Computed values

Calculations on HfCl4 adsorbed on a full inhibitor layer of CF3C2H4SH (bound by CF3C2H4SH + OH* → C3H4SF3* + H2O; 3.3 per nm²), less one molecule per cell, on amorphous HfO2 with 6.7 OH per nm² (1.19 nm² cell, gas at 10 Pa) with transition-state theory on HSE06-D3(BJ)//r2SCAN+rVV10 (remark: not checked against measurements; one patch of a glass that a learned potential made; with estimated vibrations) yield a log10 of the equilibrium fractional coverage by the intact molecule at 250 °C, ignoring reactions of 0.0.